Calculated properties

Task: estimate the r2SCAN result for a neutral Ta antisite on the W site in rhombohedral Ta₅W₂ (R3̄m) (28-atom host supercell, W-rich regime).
Answer: formation energy 0.37 eV

Task: estimate the r2SCAN+SOC result for a neutral vacancy on the C sublattice (site 4 of 4) in monoclinic ordered W₀.₅Mo₁.₅C (P2) (24-atom cell, chemical potentials of the pure elements) (remark: doubtful: it includes the strain energy of another functional's geometry).
Answer: formation energy 1.04 eV

Task: estimate the LDA result for a neutral Sb-on-Cd antisite in CsKCd2Sb2 (P-3m1) (24-atom cell, from the pure elements) (remark: doubtful: it includes the strain energy of another functional's geometry).
Answer: formation energy 0.74 eV

Q: What does TM give for a neutral vacancy on the Pt sublattice in orthorhombic TaPt₂ (Immm) (27-atom host supercell, Ta-rich regime) (remark: doubtful: it includes the strain energy of another functional's geometry)?
A: The formation energy is 1.97 eV.

Q: What does r2SCAN give for a neutral vacancy on the Te sublattice in a sheet of Cu₂TeCl₆ (36-atom cell, chemical potentials of the pure elements)?
A: The formation energy is 0.14 eV.

Q: What does r2SCAN give for a neutral vacancy on the Nb sublattice (site 2 of 2) in monoclinic ordered Ta₀.₅Nb₀.₅P (Pc) (32-atom cell, chemical potentials of the pure elements)?
A: The formation energy is 4.76 eV.

Q: What does r2SCAN give for the neutral P self-interstitial in orthorhombic In₅GaP₅As (Pmm2) (24-atom cell, chemical potentials of the pure elements) (remark: doubtful)?
A: The formation energy is 2.99 eV.

Task: estimate the PBEsol result for a neutral Ge antisite on the Si site (site 3 of 4) in trigonal ordered Si₀.₅Ge₀.₁₂₅Sn₀.₃₇₅ (P3m1) (32-atom cell, chemical potentials of the pure elements).
Answer: formation energy -0.11 eV